formula  case  functional  remark  initial-state indium 1s core-electron binding energy minus its mean value in the film without defects [eV]  In 1s BE shift (initial state only, same atom, defective minus pristine) [eV]
amorphous InGaZnO4  In atom (bonded to 5 O; to 6 O without the defect; 2.53 Å from the defect) at an O vacancy (charge +2; the missing O was bonded to 2 In, 1 Ga and 1 Zn; nearest metals Zn at 2.5 Å, In at 2.5 Å, Ga at 2.7 Å, In at 2.8 Å and Zn at 3.1 Å)  r2SCAN  not checked against measurements; a learned potential made the glass; without the cell's charged background, about 0.2 eV higher per unit of positive charge; with the core hole its sign may differ  0.31  0.46